DFT results

HSE06 predicts that Ir on Hf's site in monoclinic HfO2 (P21/c) has a nearest-neighbor Ir-O distance (charge state +3) of 1.84 Å, an Ir off-site displacement, q = +3 of 0.04 Å, a nearest-neighbor Ir-O distance (charge state +2) of 1.85 Å, an Ir off-site displacement, q = +2 of 0.25 Å, a nearest-neighbor Ir-O distance (charge state +1) of 1.95 Å and an Ir off-site displacement, q = +1 of 0.07 Å. r2SCAN molecular dynamics predicts that the recoil ejection of OH from the surface of α-quartz SiO2(10-10) with 7.6 vicinal silanols per nm² (single trajectory, recoil energy 7.778 eV, whole OH group kicked along the outward surface normal, 1 O–Si bond to the surface, group's O atom 0.01 Å below the topmost atom, 1.31 nm² cell, 0 K) has a displacement of the most displaced slab atom as the departing OH clears the surface of 1.23 Å. r2SCAN+rVV10 gives a surface Rh atom (bonded to 9 Rh, and to C and Al of the adsorbate; 0.2 Å above the adsorbate-free surface's top heavy atom) beside reacted AlHMe2 (split into C2H6Al (on Rh) and H (on Rh)) on uncovered (111) face of rhodium (adsorbate coverage of 1.01 per nm²) (remark: other products may be lower) a shortest Rh–Rh bond of 2.66 Å, a max. Rh-Rh bond distance of 2.83 Å, a surface–adsorbate Rh–C bond length of 2.14 Å and a surface–adsorbate Rh–Al bond length of 2.49 Å. HSE06 on r2SCAN geometries gives a Ga atom (neighbours O at 1.83, 1.87 and 1.88 Å; H at 1.66 Å; nearest metal Ga at 2.95 Å; 1.66 Å from the defect) at an O vacancy holding one H (charge 0; as H on metal; the missing O was bonded to 1 In, 1 Ga and 2 Zn; nearest metals Ga at 1.9 Å, Zn at 2.0 Å, In at 2.2 Å, Zn at 2.7 Å and Ga at 3.5 Å) in low-density a-InGaZnO4 (ρ = 5.53 g/cm³) (remark: a learned potential made the glass; it may ionize in a larger cell; this form is never the stable one in HSE06) a s contribution to the local spin moment in the PAW sphere of 0.006 electrons, a p-electron spin moment of the atom within its PAW sphere of 0.008 electrons and a spin-up minus spin-down d occupation in the atom's PAW sphere of 0.002 electrons. r²SCAN predicts that an O atom (bonded to 1 In and 3 Zn; 2.60 Å from the defect) at an O vacancy holding one H (charge +1; as H on metal; the missing O was bonded to 1 In, 2 Ga and 1 Zn; nearest metals Ga at 1.8 Å, Ga at 2.1 Å, In at 2.2 Å, Zn at 2.4 Å and Zn at 3.6 Å) in amorphous phase of In-Ga-Zn-O with 1:2:1 cation stoichiometry (remark: not checked against measurements; a learned potential made the glass; without the cell's charged background, about 0.2 eV higher per unit of positive charge; with the core hole its sign may differ) has an O 1s XPS binding energy shift (initial-state approximation) referenced to the mean of all O sites in the defect-free film of 0.14 eV and an initial-state O 1s core-level binding energy shift relative to the same atom in the defect-free structure of 0.26 eV. harmonic transition-state theory on rev-vdW-DF2 predicts that SiHCl* → SiCl* + H* on C49 TiSi2(021) (Si-terminated, a < c < b setting) (remark: this method missed its lab check on barriers) has a 200 °C forward rate constant, log10(k/s⁻¹) of 11.1, a 300 °C forward rate constant, log10(k/s⁻¹) of 11.5, a 400 °C forward rate constant, log10(k/s⁻¹) of 11.7 and a log10 k_b (s⁻¹ per site, unit coverages) at 300 °C of 7.0. PBEsol on HSE06 geometries gives Cr on Zn's site in wurtzite ZnO (P63mc) (charge +2, spin 1, about C3v symmetry, nucleus: Zn with 4 O at 1.94 to 2.11 Å, 3.27 Å from the atom with the most spin, mean of 9 alike) (remark: the isotropic part lacks core polarization) a ⁶⁷Zn Fermi contact parameter a of 4.30 MHz and a ⁶⁷Zn dipolar hyperfine coupling T (A∥ = a_iso + 2T) of 0.27 MHz. r2SCAN+rVV10 gives the etch step (*Si)3Si• + COF2(g) → (*Si)3SiF + COF(g) (the dangling bond taking F from COF2) on Si(111):F with one F per top Si (periodic surface cell, 1.15 nm² in area) (remark: not checked against measurements) an adsorption energy of the reactant in the initial state, negative when bound of -0.29 eV, a reaction energy ΔE = E(separated products) − E(separated reactants) of -0.42 eV, a reaction energy before product desorption, relative to the separated reactants of -0.59 eV and an E_des(product) of 0.17 eV.